DFT results

Crystal, Symmetry, Functional, net magnetic moment μ [μB per atom]
CuGaF6, P21/c, GGA-PBE, 0.0